First-principles data

formula	space group	functional	remark	highest zone-center phonon [cm-1]
Y2AlSi2	Immm	LDA	without LO-TO splitting	383